Formula & Symmetry & Theory & Atomic volume [Å³ per atom] \\
\hline
Al4AgCuCo2 & C222 & MACE-MPA-0 (machine-learned potential) & 13.2 \\